Computed values

zirconium disilicide (C2/c), substitutional vanadium impurity at the zirconium site, 1 in 10
functional: DFT-HSE06
density of states within about 0.4 eV of the Fermi level: 0.257 states/eV per atom

Ir₅Al₆ (C2/m), substitutional tin impurity at the aluminum site (12-fold site), 1 in 18
functional: DFT-r2SCAN
density of states within about 0.4 eV of the Fermi level: 0.242 states/eV per atom

Al₃Ga₅P₂Sb₆ (Pm)
functional: v2-sregTM
density of states within about 0.4 eV of the Fermi level: 0.045 states/eV per atom

CsFe₂SbP (Cmcm)
functional: DFT-HSE06
density of states within about 0.4 eV of the Fermi level: 0.283 states/eV per atom
spin polarisation near the Fermi level: 90.44 %
largest spin moment on one atom: 2.660 μB

Hf₂Ta₂C₃ (P-1), neutral native carbon interstitial, 35-atom cell
functional: rev-vdW-DF2
density of states within about 0.4 eV of the Fermi level: 0.270 states/eV per atom

Sc6Ru5Co (Immm), neutral Co-on-Ru antisite (site 2 of 3), 24-atom cell
functional: DFT-HSE06
density of states within about 0.4 eV of the Fermi level: 0.476 states/eV per atom

ZrRu35 (P-6m2)
functional: TM
density of states within about 0.4 eV of the Fermi level: 0.845 states/eV per atom

Fe2S3 (R-3c)
functional: v2-sregTM
density of states within about 0.4 eV of the Fermi level: 0.675 states/eV per atom

AuAl (P-6m2), Sn substituting for Al, 1 in 12
functional: DFT-PBEsol
density of states within about 0.4 eV of the Fermi level: 0.281 states/eV per atom

HfSnS₃Te (Cm), neutral tin on the sulfur site (site 2 of 6), 24-atom cell
functional: r2SCAN+D3(BJ)
remark: doubtful: the average over energy may be far from the value at the Fermi level itself, and can even change the other way
density of states within about 0.4 eV of the Fermi level: 0.142 states/eV per atom

La₂Pd₃AuAs₄ (P-4m2), neutral gold on the palladium site (4-fold site), 30-atom cell
functional: DFT-r2SCAN
density of states within about 0.4 eV of the Fermi level: 0.347 states/eV per atom

Y₄AsTe₃ (Cmmm)
functional: r2SCAN+D3(BJ)-ATM+SOC
density of states within about 0.4 eV of the Fermi level: 0.434 states/eV per atom

θ-Al₂Cu, substitutional manganese impurity at the copper site, 6.25% Mn
functional: DFT-PBEsol
density of states within about 0.4 eV of the Fermi level: 0.395 states/eV per atom
spin polarisation near the Fermi level: -2.45 %
net spin moment of the cell: 1.465 μB
largest spin moment on one atom: 1.301 μB

Ba7BiSb2O2 (I4/mmm), neutral H interstitial, 24-atom cell
functional: DFT-r2SCAN
density of states within about 0.4 eV of the Fermi level: 0.315 states/eV per atom

L12 Ni3Fe (Pm-3m), Ca substituting for Fe, 1 in 8
functional: DFT-PBEsol
density of states within about 0.4 eV of the Fermi level: 0.812 states/eV per atom
spin polarisation near the Fermi level: -51.23 %
net spin moment of the cell: 33.77 μB
largest spin moment on one atom: 2.871 μB

hexagonal close-packed nickel, iridium at a substitutional site, 1 in 36
functional: DFT-PBEsol
density of states within about 0.4 eV of the Fermi level: 1.612 states/eV per atom
spin polarisation near the Fermi level: -66.30 %
largest spin moment on one atom: 0.700 μB

CoAu₂Cu₃Sn₆ (P3m1), substitutional nickel impurity at the copper site (next to 1 Co, 1 Cu and 6 Sn), 1 in 9
functional: DFT-HSE06
density of states within about 0.4 eV of the Fermi level: 0.336 states/eV per atom

MgHf₄InC₂ (P-6m2), substitutional cadmium impurity at the indium site, 1 in 4
functional: r2SCAN+SOC
density of states within about 0.4 eV of the Fermi level: 0.460 states/eV per atom

SrCaPt₂Al₆ (Amm2)
functional: OFR2
density of states within about 0.4 eV of the Fermi level: 0.441 states/eV per atom
energy of mixing from SrPtAl3 and CaPtAl3 in the I4mm structure: 2.653 meV/atom

ZrTaSn2S8 (P2/m), In substituting for Sn (site 2 of 2), 1 in 4
functional: HSE06+D3(BJ)
remark: doubtful: the average over energy may be far from the value at the Fermi level itself, and can even change the other way
density of states within about 0.4 eV of the Fermi level: 0.172 states/eV per atom

Zr₄NbZn₅ (P4/mmm), neutral zinc-site vacancy (site 2 of 3), 40-atom cell
functional: r2SCAN+SOC
density of states within about 0.4 eV of the Fermi level: 0.546 states/eV per atom

SnGe (P-4m2), P substituting for Ge (next to 2 Ge and 2 Sn), 1 in 16
functional: DFT-HSE06
density of states within about 0.4 eV of the Fermi level: 0.110 states/eV per atom

tungsten diarsenide (C2/m)
functional: rev-vdW-DF2
density of states within about 0.4 eV of the Fermi level: 0.415 states/eV per atom

Ti₄TaGe₃ (C2/c)
functional: DFT (LDA)
density of states within about 0.4 eV of the Fermi level: 0.872 states/eV per atom